HfTi₂C₃ in I4/mmm, tetragonal by DFT-PBEsol → softest optical mode frequency at q = 0 (negative if unstable) 179.8 cm-1
AlGa₂As₃ in P3m1, trigonal, +2.4% biaxial strain in the (0001) plane, other dimensions held by DFT-PBEsol → energy relative to the unstrained structure 13.61 meV per atom, average in-plane normal stress (+ tensile, − compressive) 3.791 GPa
NiCuO₄, atomically thin sheet by DFT-PBEsol → lattice parameter along the a axis 2.810 Å, cell parameter along the b axis 4.975 Å, mean nearest-neighbor separation 1.855 Å, vertical distance between the top and bottom atoms 1.946 Å, min. Ni–1NN distance 1.843 Å, longest Ni bond length in the first coordination shell 1.855 Å
GeSnSbCl in Amm2, orthorhombic by PET-OMAD-S (machine-learned potential) → modulus of rigidity (Hill average) 20.54 GPa, VRH Young's modulus 54.66 GPa, Voigt-Reuss-Hill Poisson ratio ν_VRH 0.331, longitudinal wave velocity of the polycrystalline aggregate 3.680 km s⁻¹, aggregate shear-wave velocity VS 1.851 km s⁻¹, elastic-constant Debye temperature TD 213.8 K